DFT results

When CuFe2NNi (P4/mmm, no. 123) is calculated with DFT (r2SCAN), the abs. cross section per particle volume (small sphere in water, 400–700 nm) is 15 μm²/μm³ and the abs. cross section per particle volume (small sphere in water, 700–1350 nm) is 7.7 μm²/μm³.

When Co2TaY (P4/mmm, no. 123) is calculated with DFT (r2SCAN), the abs. cross section per particle volume (small sphere in water, 400–700 nm) is 11 μm²/μm³ and the abs. cross section per particle volume (small sphere in water, 700–1350 nm) is 5.0 μm²/μm³.

We ran DFT (r2SCAN) on MoV3W2 (Cmmm, no. 65) and found that its abs. cross section per particle volume (small sphere in water, 400–700 nm) is 11 μm²/μm³ and its abs. cross section per particle volume (small sphere in water, 700–1350 nm) is 4.3 μm²/μm³.

We ran DFT (r2SCAN) on Au2InTi2 (P4/mbm, no. 127) and found that its abs. cross section per particle volume (small sphere in water, 400–700 nm) is 15 μm²/μm³ and its abs. cross section per particle volume (small sphere in water, 700–1350 nm) is 4.3 μm²/μm³.

We ran DFT (r2SCAN) on rock salt thulium monophosphide and found that its abs. cross section per particle volume (small sphere in water, 400–700 nm) is 12 μm²/μm³ and its abs. cross section per particle volume (small sphere in water, 700–1350 nm) is 4.0 μm²/μm³.

We ran DFT (r2SCAN) on Ca3Cu4Zn2 (C2/m, no. 12) and found that its abs. cross section per particle volume (small sphere in water, 400–700 nm) is 34 μm²/μm³ and its abs. cross section per particle volume (small sphere in water, 700–1350 nm) is 4.3 μm²/μm³.

We ran DFT (r2SCAN) on Mo2C (Pnnm) and found that its abs. cross section per particle volume (small sphere in water, 400–700 nm) is 12 μm²/μm³ and its abs. cross section per particle volume (small sphere in water, 700–1350 nm) is 4.2 μm²/μm³.

We ran DFT (r2SCAN) on CLa (C2/m, no. 12) and found that its abs. cross section per particle volume (small sphere in water, 400–700 nm) is 25 μm²/μm³ and its abs. cross section per particle volume (small sphere in water, 700–1350 nm) is 7.8 μm²/μm³.

When AlCaPdSr (R3m, no. 160) is calculated with r2SCAN+rVV10, the abs. cross section per particle volume (small sphere in water, 400–700 nm) is 61 μm²/μm³ and the abs. cross section per particle volume (small sphere in water, 700–1350 nm) is 7.7 μm²/μm³.

We ran DFT (r2SCAN) on Au2Ca3Ge4Pd2 (Immm, no. 71) and found that its abs. cross section per particle volume (small sphere in water, 400–700 nm) is 25 μm²/μm³ and its abs. cross section per particle volume (small sphere in water, 700–1350 nm) is 10 μm²/μm³.

When Sr3IrC4 (C2/m) is calculated with DFT (r2SCAN), the abs. cross section per particle volume (small sphere in water, 400–700 nm) is 13 μm²/μm³ and the abs. cross section per particle volume (small sphere in water, 700–1350 nm) is 6.3 μm²/μm³.

When Cu4P (I-42m, no. 121) is calculated with DFT (r2SCAN), the abs. cross section per particle volume (small sphere in water, 400–700 nm) is 12 μm²/μm³ and the abs. cross section per particle volume (small sphere in water, 700–1350 nm) is 4.8 μm²/μm³.

When Mg2SbSe (R-3m) is calculated with DFT (r2SCAN), the abs. cross section per particle volume (small sphere in water, 400–700 nm) is 26 μm²/μm³ and the abs. cross section per particle volume (small sphere in water, 700–1350 nm) is 7.0 μm²/μm³.

When Pd3Pt3Ag2 (C2/m) is calculated with DFT (r2SCAN), the abs. cross section per particle volume (small sphere in water, 400–700 nm) is 16 μm²/μm³ and the abs. cross section per particle volume (small sphere in water, 700–1350 nm) is 3.0 μm²/μm³.

When Ni3Ti2Zn (P4/mmm, no. 123) is calculated with DFT (r2SCAN), the abs. cross section per particle volume (small sphere in water, 400–700 nm) is 11 μm²/μm³ and the abs. cross section per particle volume (small sphere in water, 700–1350 nm) is 6.9 μm²/μm³.

When La2PdSi3Zn4 (P-4m2, no. 115) is calculated with DFT (r2SCAN), the abs. cross section per particle volume (small sphere in water, 400–700 nm) is 13 μm²/μm³ and the abs. cross section per particle volume (small sphere in water, 700–1350 nm) is 4.7 μm²/μm³.